First-principles data

monoclinic Ba₂BiPbS₆ [C2/m, no. 12] | PBEsol | lowest Γ-point phonon frequency excluding acoustic modes (imaginary reported as negative): -69.31 cm⁻¹
trigonal HgZn₃S₂Se₂ [P3m1, no. 156] | PET-OMAD-S (machine-learned potential) | lowest Γ-point phonon frequency excluding acoustic modes (imaginary reported as negative): 27.75 cm⁻¹
Janus SnSSe [P3m1, no. 156], (0001)-plane biaxial strain: +1.5% | PET-MAD-S 1.6+D3(BJ) (machine-learned potential) | lowest Γ-point phonon frequency excluding acoustic modes (imaginary reported as negative): 140.6 cm⁻¹
cubic WNbMo₂ [Fm3̄m, no. 225] | MACE-MPA-0 (machine-learned potential) | lowest Γ-point phonon frequency excluding acoustic modes (imaginary reported as negative): 174.2 cm⁻¹
tetragonal Cu₂ClI [P4mm, no. 99] | PBE+D3(BJ) | lowest Γ-point phonon frequency excluding acoustic modes (imaginary reported as negative): 41.67 cm⁻¹
tetragonal Si₂GeSn [P4̄m2, no. 115], under uniaxial strain of -2% in the [001] direction | GFN1-xTB (tight binding) | lowest Γ-point phonon frequency excluding acoustic modes (imaginary reported as negative): 37.08 cm⁻¹
VS2 [P-3m1] | LDA | lowest Γ-point phonon frequency excluding acoustic modes (imaginary reported as negative): 260.3 cm⁻¹
cubic Sr₄Te₃Se [Pm3̄m, no. 221] | MACE-MPA-0 (machine-learned potential) | lowest Γ-point phonon frequency excluding acoustic modes (imaginary reported as negative): 55.68 cm⁻¹
tetragonal caesium superoxide, (001)-plane biaxial strain: -1% | r2SCAN | lowest Γ-point phonon frequency excluding acoustic modes (imaginary reported as negative): 143.8 cm⁻¹
monoclinic AlGa₅N₆ [Cm, no. 8] | MACE-MPA-0 (machine-learned potential) | lowest Γ-point phonon frequency excluding acoustic modes (imaginary reported as negative): 138.0 cm⁻¹
rock-salt TiN [Fm-3m], -0.5% uniaxial strain along [001] | LDA | lowest Γ-point phonon frequency excluding acoustic modes (imaginary reported as negative): 549.0 cm⁻¹
orthorhombic GeSi₃O₈ [Immm, no. 71], (010)-plane biaxial strain: -1.5% | rigid-ion Morse (force field) | lowest Γ-point phonon frequency excluding acoustic modes (imaginary reported as negative): 226.2 cm⁻¹